Task: estimate the LAK on r2SCAN geometries result for an O atom (neighbours Ga at 1.83 Å (which has 4 O), In at 2.03 Å (6 O), In at 2.13 Å (5 O); 3.92 Å from the defect) at interstitial H (charge -1; as H on metal; nearest metals Ga at 1.5 Å, Ga at 2.5 Å, Ga at 2.6 Å, Zn at 3.2 Å and Ga at 3.4 Å) in InGaZnO$_{4}$ (amorphous, low density, 5.53 g/cm³) (remark: such values missed their lab check; a learned potential made the glass; usually not the lowest form at this charge; includes a lasting rearrangement of the glass).
Answer: C_Q (e²qQ/h) of ¹⁷O 4.01 MHz and electric field gradient asymmetry parameter 0.47